Computed values

one Mn atom on free-standing monolayer h-BN with a four-atom hole (one N and its three neighbours) whose 6 rim atoms each carry one H (at the transition state for passing through) was studied in r2SCAN+rVV10, where its r_min(Mn–H) equals 2.14 Å.